DFT results

| Compound | Space group | System | Functional | Lowest optical phonon at the zone centre (negative if imaginary) [cm⁻¹] |
|---|---|---|---|---|
| Cs<sub>2</sub>VI<sub>3</sub>F | Immm | uniaxially strained by +3% along [010] | HSE06 hybrid DFT | -42.14 |
| V<sub>2</sub>WMo | Fm-3m | - | DFT-LDA | 198.6 |
| LiPtGa | P6<sub>3</sub>/mmc | using the ZrPtGa cell parameters | r2SCAN meta-GGA | -90.14 |
| VTaCSe2 | P3m1 | +0.75% biaxial strain in the (11-20) plane | HSE06+D3(BJ) | 115.3 |
| GaCl<sub>2</sub>I | C2/m | - | rVV10 | 36.60 |
| W<sub>2</sub>Mo<sub>2</sub>Si<sub>7</sub>Ge | I4mm | - | r2SCAN meta-GGA | 155.2 |
| Pb<sub>3</sub>ZnSe<sub>2</sub>Te<sub>2</sub> | R3m | - | PET-MAD-S 1.6 (machine-learned potential) | -25.62 |
| LaEuPd6Au4 | Immm | - | MACE-MPA-0 (machine-learned potential) | -32.89 |
| OsO4 | I-42m | - | r²SCAN+D3(BJ) | 106.9 |
| Sn<sub>5</sub>S<sub>2</sub>Se<sub>3</sub> | I4/mmm | - | DFT (PBEsol) | -27.96 |
| SrGa2H6 | R3m | on the lattice of RaGa2H6 | HSE06+D3(BJ) | -479.0 |
| CIN | R3m | under 2 GPa | HSE06+D3 | 164.1 |